Calculations on Sr at the Zn position in wurtzite ZnO (neutral charge state, isotropic average) with HSE06 (partly with r2SCAN force constants) + T-matrix and Boltzmann transport (remark: the same calculation in r2SCAN missed its lab check) yield a n_defect for a 10% reduction in κ_L at 300 K of 9.3e+18 cm^-3 and a n_defect for a 50% reduction in κ_L at 300 K of 2.2e+20 cm^-3.
With HSE06 (partly with r2SCAN force constants) + T-matrix and Boltzmann transport, we obtain for an interstitial As atom in β-Ga2O3 [C2/m] (charge state +5, free-carrier scattering neglected, directionally averaged) (remark: the same calculation in r2SCAN missed its lab check on dopants that give free carriers; the defect's scattering is probably a little low) a n_defect for a 10% reduction in κ_L at 300 K of 1.3e+19 cm^-3 and a n_defect for a 50% reduction in κ_L at 300 K of 2.1e+20 cm^-3.